1. Al2SnS4 in Pnna: r2SCAN+rVV10 formation enthalpy -1.0 eV/atom
2. Ca2RuCl6 in C2/m, #12: r²SCAN formation enthalpy -2.0 eV/atom
3. CuScTiO4 in C2/m, #12: r2SCAN+U formation enthalpy -2.9 eV/atom
4. Ti5V7O28 in R3, #146: r2SCAN+U formation enthalpy -2.6 eV/atom
5. Bi2TiO5 in P1, #1: r²SCAN formation enthalpy -2.1 eV/atom
6. InGaS2 in I4/mcm, #140: r2SCAN+rVV10 formation enthalpy -0.7 eV/atom
7. SnSiO3 in P2/c, #13: GGA-PBEsol formation enthalpy -2.2 eV/atom
8. MnHf(BO3)2 in R-3, #148: r2SCAN+U formation enthalpy -2.9 eV/atom
9. Te2Se in P-3m1: r²SCAN formation enthalpy 0.1 eV/atom
10. Al3VO6 in P2, #3: r²SCAN formation enthalpy -3.1 eV/atom
11. MgCdBe2S4 in Pc: r²SCAN formation enthalpy -1.2 eV/atom
12. YZr2O5Cl in P21/c, #14: r2SCAN+rVV10 formation enthalpy -3.7 eV/atom
13. KBa3ZnTa3N8 in P21/c, #14: r²SCAN formation enthalpy -1.2 eV/atom
14. BaSrBe4N4 in P4/nbm, #125: HSE06 formation enthalpy -1.1 eV/atom
15. CsCu2NbSe2S2 in Cc, #9: r2SCAN+rVV10 formation enthalpy -1.0 eV/atom
16. Mn17Ge3As4 in P4mm, #99: r²SCAN formation enthalpy -0.2 eV/atom
17. LiFe7Co16Sn7P in F-43m: r²SCAN formation enthalpy -0.1 eV/atom
18. Pb4LaTe5 in I4/mmm, #139: r²SCAN formation enthalpy -0.8 eV/atom
19. Zn2Sn3Ta2O13 in P-1, #2: r²SCAN formation enthalpy -2.2 eV/atom
20. Bi17Se4 in R-3m, #166: r2SCAN+D4 formation enthalpy -0.1 eV/atom
21. AgGeTeO6 in C2, #5: r²SCAN formation enthalpy -1.1 eV/atom
22. Mg11RuW12O48 in C2, #5: r2SCANh formation enthalpy -2.6 eV/atom
23. TaW17MoS35 in Cm, #8: optB86b-vdW formation enthalpy -0.8 eV/atom
24. Cs8NaLi3Ge12As4 in R3, #146: r²SCAN formation enthalpy -0.4 eV/atom